Simulation summary

At the PBEsol on HSE06 geometries level, Ta_Si in diamond cubic elemental silicon (charge -1, spin 1, about Td symmetry, nucleus: Si with 4 Si at 2.36 Å, 8.05 Å from the atom with the most spin, mean of 24 alike) shows an atomic spin population (Voronoi partitioning) of 0.003 electrons. At the DD-PBE0 on HSE06 geometries level, B_i in 4H-carborundum (4H polytype, charge +2, spin 1/2, about C3v symmetry, nucleus: Si with 4 C at 1.88 to 1.91 Å, 3.93 Å from the atom with the most spin, mean of 3 alike) shows an atomic spin population (Voronoi partitioning) of 0.004 electrons. At the r2SCAN on HSE06 geometries level, Au on Si's site in alpha-quartz SiO2 (space group P3221) (charge 0, spin 1/2, about C1 symmetry, nucleus: Au with 4 O at 1.88 to 1.92 Å, part of the defect, 1.88 Å from the atom with the most spin) shows an atomic spin population (Voronoi partitioning) of 0.278 electrons. According to r2SCAN on HSE06 geometries, Ti on Hf's site next to a vacancy of O in monoclinic HfO2 (space group P21/c) (charge -2, spin 1, on the O site with 4 Hf at a mean 2.20 Å, about C1 symmetry, nucleus: Hf with 7 O at 2.04 to 2.27 Å, 3.37 Å from the atom with the most spin) has an atomic spin population (Voronoi partitioning) of 0.018 electrons. According to PBEsol on HSE06 geometries, Si_Sn in cassiterite (tin(IV) oxide) (charge +1, spin 1/2, about C2v symmetry, nucleus: Sn with 6 O at 2.06 to 2.09 Å, 4.87 Å from the atom with the most spin, mean of 4 alike) has an atomic spin population (Voronoi partitioning) of 0.000 electrons. At the r2SCAN on HSE06 geometries level, the C_N-C_N associate in β-trisilicon tetranitride (space group #176) (charge -1, spin 1/2, on the N site with 3 Si at a mean 1.73 Å and the N site with 3 Si at a mean 1.73 Å, about C3h symmetry, nucleus: Si with 4 N at 1.73 to 1.74 Å, 4.35 Å from the atom with the most spin, mean of 6 alike) (remark: this charge is never the stable one) shows an atomic spin population (Voronoi partitioning) of 0.001 electrons.